Simulation summary

compound; space group; method; volume [Å³/atom]
Ba5B3O9I; #20; PBE0; 18.1
Pd4Ti5P4; #87; r2SCAN; 14.5
Rh2Sr2Si; #15; r2SCAN; 22.6
ZnCd2O3; #44; r2SCAN; 14.6
Sn4Cu3CaO12; #204; r2SCAN+U+rVV10; 11.2
VPtO4; #65; r2SCAN+U; 10.4
GaLi3Cs2O4; #72; r2SCAN; 14.9
Mn3Li2O7; #2; r2SCAN; 9.8
Mn3Ta5; #123; r2SCAN; 15.2
GaNiY3S7; #173; r2SCAN; 20.4
CdInAlTe4; I-4; r2SCAN; 34.5
Co4SnS8; F-43m; r2SCAN; 17.8